First-principles data

r²SCAN+U predicts that Rb2NaUBr6 [P21/c] has an EFG tensor eigenvalue Vzz for Rb of -1.24 ×10²¹ V/m², an asymmetry parameter of the electric field gradient at Rb of 0.21, a magnitude of e²qQ/h at the Rb site of 4.01 MHz, a highest ν_NQR(Rb) of 2.02 MHz, an EFG tensor eigenvalue Vzz for Na of -0.135 ×10²¹ V/m² and an asymmetry parameter of the electric field gradient at Na of 0.87.
r²SCAN gives Cu6TaVS8 [P-4m2] an EFG tensor eigenvalue Vzz for Ta of -1.50 ×10²¹ V/m², an asymmetry parameter of the electric field gradient at Ta of 0.00, a magnitude of e²qQ/h at the Ta site of 115 MHz, a highest ν_NQR(Ta) of 24.7 MHz, an EFG tensor eigenvalue Vzz for V of 0.37 ×10²¹ V/m² and an asymmetry parameter of the electric field gradient at V of 0.00.
r²SCAN+U predicts that Cu2MnO24P6Ti3 [P1] has an EFG tensor eigenvalue Vzz for Mn of -7.82 ×10²¹ V/m², an asymmetry parameter of the electric field gradient at Mn of 0.51, a magnitude of e²qQ/h at the Mn site of 62.4 MHz and a highest ν_NQR(Mn) of 17.9 MHz.
r²SCAN predicts that CrMnFeAl [R3m] has an EFG tensor eigenvalue Vzz for Cr of 2.39 ×10²¹ V/m², an asymmetry parameter of the electric field gradient at Cr of 0.00, a magnitude of e²qQ/h at the Cr site of 8.68 MHz, a highest ν_NQR(Cr) of 4.34 MHz, an EFG tensor eigenvalue Vzz for Mn of 1.11 ×10²¹ V/m² and an asymmetry parameter of the electric field gradient at Mn of 0.00.
r²SCAN gives Bi2ClO4Yb [P4/mmm] an EFG tensor eigenvalue Vzz for Bi of -27.4 ×10²¹ V/m², an asymmetry parameter of the electric field gradient at Bi of 0.00, a magnitude of e²qQ/h at the Bi site of 279 MHz, a highest ν_NQR(Bi) of 46.6 MHz, an EFG tensor eigenvalue Vzz for O of 5.78 ×10²¹ V/m² and an asymmetry parameter of the electric field gradient at O of 0.93.
r²SCAN predicts that Cu3Ge4InSr2 [P-4m2] has an EFG tensor eigenvalue Vzz for Sr of 2.89 ×10²¹ V/m², an asymmetry parameter of the electric field gradient at Sr of 0.51, a magnitude of e²qQ/h at the Sr site of 21.3 MHz, a highest ν_NQR(Sr) of 3.48 MHz, an EFG tensor eigenvalue Vzz for In of -4.84 ×10²¹ V/m² and an asymmetry parameter of the electric field gradient at In of 0.00.
r²SCAN+U predicts that LiMo3O12Sr4 [Im-3m] has an EFG tensor eigenvalue Vzz for Li of 0.00 ×10²¹ V/m², an EFG tensor eigenvalue Vzz for Sr of -1.16 ×10²¹ V/m², an asymmetry parameter of the electric field gradient at Sr of 0.00, a magnitude of e²qQ/h at the Sr site of 8.59 MHz, a highest ν_NQR(Sr) of 1.43 MHz and an EFG tensor eigenvalue Vzz for Mo of -9.16 ×10²¹ V/m².
r²SCAN+rVV10 predicts that AgFrPaS3 [Cmcm] has an EFG tensor eigenvalue Vzz for Fr of 18.2 ×10²¹ V/m², an asymmetry parameter of the electric field gradient at Fr of 0.16, an EFG tensor eigenvalue Vzz for Ag of -3.94 ×10²¹ V/m² and an asymmetry parameter of the electric field gradient at Ag of 0.50.
r²SCAN+rVV10 gives As2CeO6Tl2 [C2/m] an EFG tensor eigenvalue Vzz for Tl of -10.6 ×10²¹ V/m², an asymmetry parameter of the electric field gradient at Tl of 0.60, an EFG tensor eigenvalue Vzz for Ce of 15.4 ×10²¹ V/m², an asymmetry parameter of the electric field gradient at Ce of 0.14, an EFG tensor eigenvalue Vzz for As of -22.5 ×10²¹ V/m² and an asymmetry parameter of the electric field gradient at As of 0.12.
r²SCAN+U gives NaV(SO4)2 [C2/m] an EFG tensor eigenvalue Vzz for Na of -0.97 ×10²¹ V/m², an asymmetry parameter of the electric field gradient at Na of 0.63, a magnitude of e²qQ/h at the Na site of 2.43 MHz, a highest ν_NQR(Na) of 1.29 MHz, an EFG tensor eigenvalue Vzz for V of 7.40 ×10²¹ V/m² and an asymmetry parameter of the electric field gradient at V of 0.91.
r²SCAN predicts that lithium triniobate [Cm] has an EFG tensor eigenvalue Vzz for Li of -0.047 ×10²¹ V/m², an asymmetry parameter of the electric field gradient at Li of 0.86, a magnitude of e²qQ/h at the Li site of 0.046 MHz and a highest ν_NQR(Li) of 0.026 MHz.
r²SCAN predicts that Y2PdCu3 [Pmm2] has an EFG tensor eigenvalue Vzz for Pd of 7.28 ×10²¹ V/m², an asymmetry parameter of the electric field gradient at Pd of 0.23, a magnitude of e²qQ/h at the Pd site of 116 MHz and a highest ν_NQR(Pd) of 34.5 MHz.
r²SCAN gives CuTc2U [P4/mmm] an EFG tensor eigenvalue Vzz for Tc of -12.7 ×10²¹ V/m², an asymmetry parameter of the electric field gradient at Tc of 0.29, a magnitude of e²qQ/h at the Tc site of 39.5 MHz, a highest ν_NQR(Tc) of 6.54 MHz, an EFG tensor eigenvalue Vzz for Cu of -1.77 ×10²¹ V/m² and an asymmetry parameter of the electric field gradient at Cu of 0.00.
r²SCAN gives O12ReTm6 [R-3] an EFG tensor eigenvalue Vzz for Re of -19.8 ×10²¹ V/m², an asymmetry parameter of the electric field gradient at Re of 0.00, a magnitude of e²qQ/h at the Re site of 929 MHz and a highest ν_NQR(Re) of 279 MHz.
r²SCAN+rVV10 predicts that CaS8SrY4 [R3m] has an EFG tensor eigenvalue Vzz for Sr of -2.42 ×10²¹ V/m², an asymmetry parameter of the electric field gradient at Sr of 0.00, a magnitude of e²qQ/h at the Sr site of 17.8 MHz, a highest ν_NQR(Sr) of 2.97 MHz, an EFG tensor eigenvalue Vzz for Ca of -0.34 ×10²¹ V/m² and an asymmetry parameter of the electric field gradient at Ca of 0.00.
r²SCAN gives skutterudite iridium triarsenide an EFG tensor eigenvalue Vzz for As of -14.2 ×10²¹ V/m², an asymmetry parameter of the electric field gradient at As of 0.67, a magnitude of e²qQ/h at the As site of 107 MHz and a highest ν_NQR(As) of 57.4 MHz.